Calculated properties

| crystal | space group | case | experimental value | functional | result |
|---|---|---|---|---|---|
| AlCuMg2(0001) surface | P6_3/mmc, hexagonal | 12.6 Å film | - | r²SCAN | mean density of states in a window of roughly ±0.2 eV centred on EF 0.320 states/eV per atom |
| HfO2 (hafnium oxide) | Pbcn, orthorhombic | - | HfO2 (phase not stated): refractive index 1.95 (infrared) | HSE06 | photon energy at which the absorption coefficient reaches 10 μm⁻¹ 7.022 eV; reflectivity at 589 nm 11.34 %; refractive index at a wavelength of 589 nm 2.015; imaginary part of the refractive index at 589 nm 0.000; refractive index at a wavelength of 193 nm 2.549; imaginary part of the refractive index at 193 nm 0.001 |